crystal & symmetry & system & method & remark & result \\
\hline
ScRu$_2$ & #194 & - & PBEsol + Boltzmann transport & the same calculation in r2SCAN missed its lab check; the mean free path is too short for Boltzmann transport to be reliable & phonon-limited resistivity at 295 K (along a) 68.5 μΩ cm; phonon-limited resistivity at 295 K (along c) 39.2 μΩ cm; phonon-limited resistivity at 295 K (averaged over directions) 54.8 μΩ cm \\
OH-terminated amorphous SiO$_2$ (4.1 OH nm⁻²) & - & methoxo(methyl)bis(methylcyclopentadienyl)hafnium adsorbed on a full inhibitor layer of butylphosphonic acid (bound by BuPO3H2 + OH* → PC4H10O3* + H2O; 3.4 per nm²), 1.45 nm² supercell & optB88-vdW//r2SCAN+rVV10 & not checked against measurements; one patch of a glass that a learned potential made; the slab has a lower form & molecular adsorption energy (negative if bound) -1.36 eV \\
dimerized Si(100)-(2×1) slab with one Si–NH$_2$ and one Si–H bond per dimer (all Si–NH$_2$ on the same side of the row) & - & band of the bend of SiH bonded to three Si (2 modes per cell) at the reacting site before the step N-H* + SiMe3(NMe2) → N-SiMe3* + HNMe2, cell area 1.2 nm² & PBEsol & not checked against measurements & infrared intensity (per cell, field normal to the surface) 0.3 km/mol \\
Mo(O$_2$CH)(g) + e⁻ → Mo(g) + O$_2$CH⁻(g) & - & - & B2GP-PLYP-D3(BJ)//ωB97X-D3(BJ) & not checked against measurements & thermochemical threshold energy at 0 K 0.32 eV \\
interstitial O in amorphous Ga-Zn oxide (Ga:Zn = 1:2) & - & at a site where it rests at charge 0 as a peroxide ion, with O bonded to Zn at 1.97 Å, Ga at 2.21 Å, Zn at 2.24 Å, and O bonded to Zn at 1.93 Å, Zn at 2.00 Å & r2SCAN & a learned potential made the glass; not checked against measurements, and a related check on crystals missed; the RPA puts such levels lower in energy; one site in one model; includes a lasting rearrangement of the glass & transition level below conduction band (0/-2) 0.92 eV \\
interstitial hydrogen in amorphous indium gallium zinc oxide (In:Ga:Zn = 3:1:1) & - & number of atoms: 168, sample index: 5 & HSE06 & a learned potential made the glass; the activation energy is too high, to judge by measurements & long-range migration barrier from the deepest site (charge +1) 1.35 eV \\
4-layer stack of BN in Ab Bc Cb Ac stacking & - & site letters run upward through the stack, cations lowercase and anions uppercase & r2SCAN+rVV10 & not checked against measurements & mean electrostatic potential at layer 2's atoms minus layer 1's (from the bottom) 141.6 mV; electron transfer upward from layer 1 to layer 2 -3.28 ×10¹² cm⁻²; mean electrostatic potential at layer 3's atoms minus layer 2's (from the bottom) 0.0 mV; electron transfer upward from layer 2 to layer 3 0.00 ×10¹² cm⁻²; mean electrostatic potential at layer 4's atoms minus layer 3's (from the bottom) -141.6 mV; electron transfer upward from layer 3 to layer 4 3.28 ×10¹² cm⁻² \\
SiO$_2$ on Si(001) & - & Si dangling bond (backed by three Si, a model of the Pb1 centre) near the interface, 0.6 Å into the Si from interface 2, total charge 0, reaction: Si-H + NH3 → Si-NH2 + H2 & RPBE & one path at one site in one model; an end point may not be fully relaxed; more than one step, with one saddle converged; the path dips below its start; not checked against measurements & forward barrier 0.64 eV \\
bare Mo(110) surface & - & ordered monolayer of the carboxylic acid C3H6O2 (R-COOH → RCOO* + ½ H2, R = ethyl), packing density 4.09 molecules/nm², 2 per supercell & rev-vdW-DF2 & not checked against measurements & work function of the uncoated surface 4.85 eV \\
H interstitial close to the Ge(001)/GeO$_2$ interface & - & 0.8 Å into the amorphous GeO2 from interface 1, bonded to 1 O at charge +1, bonded to 1 O at charge -1, Fermi level at the VBM of Ge, against H2 molecules & r2SCAN & one site in one model; includes a wider rearrangement of the stack; the H stays a proton, with its electrons on the stack's own atoms; not checked against measurements & formation energy (charge -1) 0.89 eV \\
Si$_2$N$_2$O & - & oxygen recoil atom, sinoite phase, lattice parameters c < b < a, knock-on atom bound to 2 Si, supercell of 200 atoms at 0 K, launched in the [0.34 -0.12 -1] direction, 70° from head-on toward a bonded neighbour, N atom 3.4 Å ahead and 0.9 Å off the launch line & r2SCAN molecular dynamics & not checked against measurements & energy stored in the relaxed damage (after a recoil of 10.9 eV) 7.25 eV; energy stored in the relaxed damage (after a recoil of 11.9 eV) 7.32 eV \\
clean Cu(100) surface & - & recoil ejection of Cu from the surface, E$_{recoil}$ = 5.133 eV, directed along the outward normal, on the topmost Cu (8 Cu–Cu bonds to the slab), A$_{cell}$ = 1.01 nm², T = 0 K, single run & r2SCAN molecular dynamics & may be off, as the trajectory didn't conserve energy well & kinetic energy of the Cu along the normal (at 14.52 fs) 4.64 eV; kinetic energy of the Cu along the normal (at 26.84 fs) 3.98 eV; kinetic energy of the Cu along the normal (at 43.21 fs) 3.08 eV; kinetic energy of the Cu along the normal (at 61.96 fs) 2.27 eV; kinetic energy of the Cu along the normal (at 80.26 fs) 1.65 eV; kinetic energy of the Cu along the normal (at 106.56 fs) 1.06 eV \\